DFT results

Calculations on ordered Cs$_{0.25}$K$_{0.75}$HgSb (P2/m) with DFT (PBEsol) (remark: doubtful: it includes the strain energy of another functional's geometry) yield a formation energy from the elements of -0.4 eV atom⁻¹.
With DFT (PBEsol), we obtain for a Se substitutional on P in tungsten monophosphide (WP) (I4$_1$md) (site fraction 1/18) an electronic DOS in a window of about ±0.4 eV centered on the Fermi energy of 0.514 states/eV per atom.
With r2SCAN meta-GGA, we obtain for HfMnGe (P-62m) an electronic DOS in a window of about ±0.2 eV centered on the Fermi energy of 0.334 states/eV per atom, a spin polarization around the Fermi energy of 44.88 % and a max. atomic spin moment m$_s$ of 3.092 Bohr magnetons.
With HSEsol, we obtain for zinc-blende mercury(II) telluride (110) (film thickness 9.2 Å) a computed E$_g$ (direct) of 1.213 eV. Experimentally, bulk HgTe (zincblende, F-43m) has a band gap of 0.0 eV (298 K, zero-gap, direct).
With DFT (PBE), we obtain for GeCu$_2$O$_4$ (101) (I-42m) (film thickness 4.1 Å) a computed E$_g$ (direct) of 0.225 eV.
With r2SCAN meta-GGA, we obtain for a Ti substitutional on Y in yttrium(III) fluoride (YF$_3$) (Pnma) (25% Ti substitution) a computed widest DOS gap near the Fermi level E$_F$ of 4.089 eV and a computed energy gap between occupied and unoccupied states of 1.311 eV.
With DFT (PBE), we obtain for TiVP$_4$O$_{14}$ (P1) a max. atomic spin moment m$_s$ of 0.786 Bohr magnetons.
Calculations on P at a substitutional site in a sheet of carbon (C) (3.12% P substitution) with PW91 yield an E$_{vac}$ − E$_{CBM}$ of 4.3 eV.
Calculations on a Ge substitutional on In (site 3 of 3) in In$_3$Ga$_2$AlN$_6$ (P3m1) (site fraction 1/9) with DFT (PBEsol) yield a unit-cell parameter a of 3.317 Å, a lattice constant c of 16.38 Å, a mean distance between the dopant and its 4 nearest neighbours of 1.874 Å and a volume change per atom of -1.661 %.
Calculations on a neutral vacant F site in rutile-type magnesium difluoride ((001)-oriented, in-plane biaxial strain of +1.5%, supercell size 24 atoms) with DFT (PBE) yield an average outward displacement of the defect's nearest neighbors of 0.019 Å and a maximum host-atom displacement Δr$_{max}$ of 0.035 Å.
With DFT (PBEsol), we obtain for TiSiC2 (R3m) a bulk modulus K of 190 GPa.
With DFT (PBE), we obtain for alpha-tellurium(IV) oxide (001) (P4$_1$2$_1$2) (film thickness 9.3 Å) an IP of 4.8 eV.